{"compound": "the reaction N2O* → N2* + O* on Ru(0001) precovered with 1.3 PhEt per nm²", "system": "1.59 nm² cell, PhEt: ethylbenzene", "method": "r2SCAN+rVV10//rev-vdW-DF2", "remark": "the same calculation in rev-vdW-DF2 missed its lab check on clean surfaces' barriers; the clean surface's value is doubtful; the clean surface's cell may differ in width", "transition-state energy relative to that on the clean surface, both referenced to the gas phase [eV]": -0.04}